First-principles data

Q: What does optB88-vdW//rev-vdW-DF2 give for the conversion of Si$_{3}$H$_{8}$* and Br* into SiH$_{3}$SiH$_{2}$SiH$_{2}$* and HBr* over the silicon-terminated (10$\bar{1}$1) facet of hexagonal MoSi$_{2}$ (remark: the same calculation in rev-vdW-DF2 missed its lab check; the surface itself rearranges)?
A: The activation barrier from the separately adsorbed reactants is 1.84 eV.

Task: estimate the LAK on r2SCAN geometries result for BP (F-43m) at a substitutional Se doping level of 6.7×10²⁰ cm⁻³ (P-site dopant fraction x = 1.56%) (periodic array of neutral dopants, at the undoped r2SCAN lattice, no spin-orbit coupling) (remark: the same calculation in HSE06 missed its lab check).
Answer: computed change in the band gap on doping (between the host-like band edges) -0.023 eV

Q: What does HISS give for a Co substitutional on Al (CoAl) in corundum (alumina) (net spin 2 μB at charge 0 and 3 μB at charge -1, in a metastable form at charge 0) (remark: a lower electronic state was found; from an extrapolated curve; such barriers missed their lab check, and real ones can be far lower)?
A: The classical capture barrier from the configuration-coordinate curves (hole capture at charge -1) is 0.45 eV.

Q: What does ωB97X-D3(BJ) give for the TiBr$_{4}$ + TiCl$_{4}$ → TiBr$_{3}$Cl + TiBrCl$_{3}$ ligand-exchange transition state in the gas phase (singlet path, step 1 of 2)?
A: The Ti-Br distance (bond that the reaction breaks) is 2.36 Å, the Ti-Br Mayer bond order (bond that the reaction breaks) is 1.01, the Ti-Cl distance (bond that the reaction breaks) is 2.22 Å, the Ti-Cl Mayer bond order (bond that the reaction breaks) is 0.98, the Ti-Cl distance (bond that the reaction forms) is 2.99 Å and the Ti-Cl Mayer bond order (bond that the reaction forms) is 0.19.

Task: estimate the optB88-vdW//rev-vdW-DF2 result for the reaction CH3OH* → CH2OH* + H* on Mo(321) precovered with 1.8 acac per nm² (1.67 nm² cell, acac: acetylacetonate) (remark: not checked against measurements; the layer has a lower arrangement that the search missed).
Answer: reaction energy (each species adsorbed separately) -0.43 eV

Q: What does HSE06 (relaxed in HSE06) give for N on O's site in amorphous In-Ga-Zn oxide (In:Ga:Zn = 5:1:3) (at an O site originally bonded to Zn at 1.91 Å, Zn at 1.99 Å, In at 2.25 Å) (remark: a learned potential made the glass; not checked against measurements, and a related check on crystals missed; one site in one model)?
A: The transition level below conduction band (+1/0) is -0.03 eV and the transition level above valence band (+1/0) is 2.01 eV.

Task: estimate the LAK on r2SCAN geometries result for an O atom (bonded to 1 In and 2 Ga; 3.38 Å from the defect) at an O vacancy (charge 0; the missing O was bonded to 1 In and 2 Ga; nearest metals In at 1.6 Å, Ga at 1.7 Å, Ga at 2.4 Å, Ga at 3.2 Å and Ga at 3.7 Å) in In-Ga-O in the amorphous phase (In:Ga at. ratio 1:2) (remark: such values missed their lab check; a learned potential made the glass).
Answer: quadrupole coupling C_Q of ¹⁷O 4.51 MHz

Task: estimate the hybrid DFT (HSE06) result for a C–N defect pair (CSi–NC) in 4H-silicon carbide (P6$_{3}$mc) (4H polytype, charge 0, spin 1/2, on the hexagonal site of C and the quasi-cubic site of Si, about Cs symmetry, nucleus: N with 3 Si at 1.77 Å, part of the defect, 2.76 Å from the atom with the most spin).
Answer: isotropic ¹⁴N hyperfine coupling a 8.90 MHz, axial ¹⁴N hyperfine coupling b (A∥ = a + 2b) 1.07 MHz, quadrupole coupling eQVzz/h of ¹⁴N -2.45 MHz, field-gradient asymmetry η 0.11, net spin on the atom (in its Voronoi cell) 0.022 electrons and net s spin on the atom (in its PAW sphere) 0.003 electrons

Task: estimate the PBEsol (partly with r2SCAN force constants) + T-matrix result for an As substitutional on Si (AsSi) in beta-silicon nitride (P6$_{3}$/m) (charge -3, As relaxed off the site, like an interstitial beside a vacancy) (remark: not checked against measurements; the defect's scattering is probably a little low; a charged defect's resonance can depend on the cell's size; this method makes the pure crystal's conductivity far too high).
Answer: lowest resonant phonon-scattering frequency (sharp or broad, from the scattering phase shifts) 2.7 THz

Task: estimate the r2SCAN+rVV10 result for the band of the C-H stretch of CH3 bonded to N (one mode per cell) at the reacting site after the step O-H* + Hf(NMe2)4 → O-Hf(NMe2)3* + HNMe2 on Si$_{0.5}$Ge$_{0.5}$(100) in which the dimer Si carries OH and the dimer Ge carries H, alternating sides along the row (1.2 nm² cell) (remark: one random arrangement of the alloy; the product may have lower forms).
Answer: harmonic wavenumber 2978 cm-1, anharmonic wavenumber (Morse estimate) 2844 cm-1 and harmonic wavenumber with D in place of H 2200 cm-1

Q: What does rev-vdW-DF2//r2SCAN+rVV10 give for EtSH adsorbed on α-cristobalite SiO2(101) with 4.9 OCH3 per nm² (coverage 0.61 per nm², reacted: split into C3H8S (with CH3 from the surface, unbound) and H (on O), 1 S-H bond opened) (remark: not checked against measurements; other products may be lower)?
A: The reactive adsorption energy from the gas (negative if exothermic) is -1.03 eV.

Q: What does DFT (PBEsol) give for the band of the wag of CH2 bonded to two C (one mode per cell) at the reacting site after the step Si-H* + Si(nPr)(OMe)3 → Si-Si(nPr)(OMe)2* + MeOH on Si(100)-(2×1), with one H on each dimer atom (1.2 nm² cell) (remark: not checked against measurements; the product may have lower forms)?
A: The infrared intensity (per cell, field normal to the surface) is 1.7 km/mol.

Q: What does rev-vdW-DF2 give for adsorbed NH$_{2}$ on clean ZrN(100) (coverage 0.73 per nm², intact) (remark: the program warned about an electronic state)?
A: The shortest bond from adsorbate N to surface Zr is 2.38 Å.

Q: What does rev-vdW-DF2 give for an ordered monolayer of the sulfonic acid C8H18O3S (R-SO3H → RSO3* + ½ H2, R = octyl) on pristine (111) facet of Pt (5 molecules per nm², 1 per cell) (remark: not checked against measurements; includes a rearrangement of the surface)?
A: The reaction energy per molecule (from the uncoated surface and the gas, negative if favourable) is -0.98 eV and the reaction energy per area (from the uncoated surface and the gas, negative if favourable) is -4.9 eV/nm².

Task: estimate the r2SCAN+rVV10//rev-vdW-DF2 result for the surface reaction Rh(CH$_{2}$CHCH$_{2}$)(CO)$_{2}$(ads) + H(ads) → Rh(CO)$_{2}$(ads) + CH$_{3}$CHCH$_{2}$(ads) on Rh(100) (remark: this method puts whole depositions too far uphill).
Answer: reaction energy (each species adsorbed separately) 0.16 eV

Task: estimate the hybrid DFT (HSE06) result for N on O's site next to N on O's site in monoclinic ZrO2 (P21/c) (charge -1, spin 1/2, on the O site with 4 Zr at a mean 2.21 Å and the O site with 4 Zr at a mean 2.21 Å, about Ci symmetry, nucleus: O with 3 Zr at 2.05 to 2.17 Å, 3.01 Å from the atom with the most spin, mean of 2 alike) (remark: this charge is never the stable one).
Answer: principal ¹⁷O hyperfine value (smallest in size) -0.02 MHz, principal ¹⁷O hyperfine value (middle in size) 0.07 MHz, principal ¹⁷O hyperfine value (largest in size) -5.53 MHz and core-polarization part of the isotropic ¹⁷O hyperfine coupling 1.41 MHz

Q: What does r2SCAN+rVV10//rev-vdW-DF2 give for CH$_{3}$CCHC(CH$_{2}$)O* → CH$_{2}$CCHC(CH$_{2}$)O* + H* on the Al-terminated NiAl(100) surface (remark: the same calculation in rev-vdW-DF2 missed its lab check)?
A: The activation barrier from the adsorbed reactant is 0.65 eV.

Task: estimate the r2SCAN on r2SCAN+rVV10 geometries result for a Ga atom (bonded to 3 C, and to 3 W of the surface) of intact adsorbed GaMe3 on pristine tungsten (110) substrate (coverage 0.88 per nm²) (remark: at best metastable, as a reacted form is lower).
Answer: Bader charge of Ga (ground state) 0.80 e, Bader charge of Ga (with the core hole, counting its charge) 0.87 e and adsorbate's gain of Bader electrons with the core hole (which overstates the charge transfer) 0.83

Q: What does ωB97M-V/C-PCM//B3LYP-D4 give for the aqueous WO$_{2}$(OH)-OWO$_{2}$OH + NH$_{3}$ reaction (W–O cleavage, WO$_{3}$ cluster model) (3 further explicit waters, etchant at 1 mol/L, a path on which the metal first binds the new group) (remark: this method missed its lab check; the metal has fewer neighbors than in many solids, so may react far more easily than its film; the metal may hold too few waters; ωB97M-V's barriers on metals are below measured ones; forms with a further bridge, which can be much lower, were left out)?
A: The Gibbs energy barrier at 25 °C (largest rise from the reactants or any minimum reached first) is 53.2 kJ/mol and the log10 of the Eyring rate per bond in s⁻¹ (25 °C, 1 mol/L of etchant) is 3.5.

Q: What does hybrid DFT (HSE06) give for Hf on In's site next to Mg on In's site in bixbyite In2O3 (Ia-3) (in its lowest form at each charge) (remark: not checked against measurements)?
A: The lowest principal value of the elastic dipole (positive if it expands the crystal) (charge 0) is -6.8 eV, the middle principal value of the elastic dipole (positive if it expands the crystal) (charge 0) is -6.2 eV and the highest principal value of the elastic dipole (positive if it expands the crystal) (charge 0) is -5.8 eV.

Q: What does harmonic transition-state theory on optB88-vdW//rev-vdW-DF2 give for the reaction Ir(C2H4)2(Cp)* → Ir(cyclo[CCHCHCHCH])(C2H4)2* + H* on Ir(100) (remark: the same calculation in rev-vdW-DF2 missed its lab check on barriers; an adsorbate's ring lies on the surface, and has nearly left its metal)?
A: The log10 of the backward rate constant in s⁻¹ (300 °C, per site at unit coverages) is -21.8.

Task: estimate the RPBE//rev-vdW-DF2 result for SiCl$_{2}$N(CH$_{3}$)$_{2}$* → SiClN(CH$_{3}$)$_{2}$* + Cl* on the Si-terminated Mo$_{5}$Si$_{3}$(110) surface.
Answer: activation barrier from the adsorbed reactant 0.43 eV

Task: estimate the r2SCAN+rVV10 result for P42/nmc-phase HfO$_{2}$ with 3.12% Al and 3.12% Y cation substitution, compensated by vacancies on 1.56% of the O sites (stress-free, one quasi-random Hf30AlYO63 cell) (remark: the tetragonal cell is distorted, and is tetragonal only on average).
Answer: volume per cation site 33.27 Å³

Q: What does DFT (r2SCAN) give for an O atom (neighbours Ga at 1.91 Å (which has 6 O), Ga at 1.98 Å (5 O), In at 2.05 Å (5 O), In at 2.55 Å (6 O); 2.38 Å from the defect) at an O vacancy holding one H (charge -1; as H on metal; the missing O was bonded to 2 In and 1 Ga; nearest metals Ga at 1.9 Å, In at 2.1 Å, In at 2.3 Å, In at 3.2 Å and Ga at 3.3 Å) in In-Ga-O in the amorphous phase (In:Ga at. ratio 2:1) (remark: not checked against measurements; a learned potential made the glass; metals trap two of the electrons, and in HSE06 such forms are almost never as stable as charge +1; without the cell's charged background, about 0.2 eV higher per unit of positive charge; with the core hole its sign may differ)?
A: The initial-state O 1s binding-energy shift (relative to its element's mean in the defect-free film) is -0.20 eV and the initial-state O 1s binding-energy shift (relative to the same atom without the defect) is 0.55 eV.

Q: What does binary-encounter-Bethe (BEB) theory on Hartree-Fock orbitals with an ωB97M-V threshold give for gaseous Cr(CO)5(PH3) (name: pentacarbonyl(phosphine)chromium) (remark: not checked against measurements; its ionization threshold is unsure)?
A: The electron-impact ionization rate coefficient (Maxwellian electrons, kT = 2 eV) is 6.5e-16 m³/s, the electron-impact ionization rate coefficient (Maxwellian electrons, kT = 3 eV) is 3.9e-15 m³/s, the electron-impact ionization rate coefficient (Maxwellian electrons, kT = 5 eV) is 2.2e-14 m³/s and the electron-impact ionization rate coefficient (Maxwellian electrons, kT = 10 eV) is 1.2e-13 m³/s.

Task: estimate the PBEsol with a finer k-mesh on r2SCAN+rVV10 geometries result for (001)-oriented polar orthorhombic Hf$_{0.5}$Zr$_{0.5}$O$_{2}$ (space group Pca2_1) between short-circuited (110)-oriented tungsten electrodes (8 cation planes thick, ordered alloy, bcc W strained to fit the film, abrupt single-domain model, polarization counted from cubic fluorite, with Ti in place of the metal of the electrode's first plane at its top interface, polarized away from the top interface) (remark: the same calculation in HSE06 missed its lab check).
Answer: electron barrier (interface that the polarization points away from) 0.95 eV, electron barrier (interface that the polarization points toward) 1.77 eV, hole barrier (interface that the polarization points away from) 3.11 eV and hole barrier (interface that the polarization points toward) 2.29 eV

Q: What does optB88-vdW//rev-vdW-DF2 give for Si$_{2}$Cl$_{6}$* splitting into 2 SiCl$_{3}$* on Si-terminated NiSi$_{2}$(111) precovered with 15.6 Ni per nm² (1.15 nm² cell) (remark: the same calculation in rev-vdW-DF2 missed its lab check on clean surfaces' barriers; only an estimate, as no saddle converged; further bonds break past the saddle)?
A: The activation barrier from the adsorbed reactant is 0.26 eV, the reverse activation barrier from the separately adsorbed products is 2.61 eV and the energy of the transition state relative to the gas-phase reactant is -0.83 eV.

Q: What does LAK on r2SCAN geometries give for an O atom (bonded to 1 Ga and 3 Zn at 1.82 to 2.09 Å) in amorphous 5:1:6 indium-gallium-zinc oxide (defect-free, quenched sample 7) (remark: such values missed their lab check; a learned potential made the glass)?
A: The quadrupole coupling C_Q of ¹⁷O is -3.45 MHz.

Task: estimate the r2SCAN ΔSCF on r2SCAN+rVV10 geometries result for a surface O atom (bonded to H and Zn, and to Al of the adsorbate; donating an H bond to O; 0.7 Å above the adsorbate-free surface's top heavy atom) beside reacted AlMe3 (split into C2H6Al (on O) and CH3 (on Zn)) on hydroxylated w-ZnO(0001) with a bridging OH coverage of 5.6 nm⁻² (coverage 0.92 per nm²) (remark: its lab check passed, but had no case like this; the slab has an unscreened polarization field; other products may be lower).
Answer: final-state (screening) part of the O 1s shift (relative to the substrate's own line) 1.39 eV

Task: estimate the PBEsol (partly with r2SCAN force constants) + T-matrix and Boltzmann transport result for a Co interstitial ($\mathrm{Co_{i}}$) in AlN (aluminum nitride) (charge -1, no free-carrier scattering, averaged over directions) (remark: the same calculation in r2SCAN missed its lab check on dopants that give free carriers; the defect's scattering is probably a little low; from a small supercell, whose images affect the defect strongly).
Answer: threshold defect concentration (lowering the lattice thermal conductivity at 300 K by 10%) 3.9e+18 cm⁻³ and threshold defect concentration (lowering the lattice thermal conductivity at 300 K by 50%) 5.6e+19 cm⁻³

Q: What does r2SCAN+rVV10 give for a surface Cu atom (bonded to 9 Cu, and to Mo of the adsorbate; level with the adsorbate-free surface's top heavy atom) beside the adsorbed product of the step MoCl4* → MoCl3* + Cl* (earlier: MoCl5 dissociates at its bond to Cl) on bare Cu(111) (coverage 1.14 per nm²) (remark: the product may have lower forms)?
A: The shortest bond length Cu-Cu is 2.47 Å, the longest bond length Cu-Cu is 2.53 Å and the bond length Cu-Mo (to the adsorbate) is 2.97 Å.

Task: estimate the LC-ωPBE-D3(BJ)/SMD//B3LYP-D4 result for the aqueous cleavage of the Si-C bond of SiF3-CH=CH2 (a cluster model of a low-k film, as made or after a plasma) by F⁻ (3 further explicit waters, etchant at 1 mol/L, associative path) (remark: this method missed its lab check).
Answer: Gibbs energy barrier at 25 °C (largest rise from the reactants or any minimum reached first) 111.7 kJ/mol and log10 of the Eyring rate per bond in s⁻¹ (25 °C, 1 mol/L of etchant) -6.8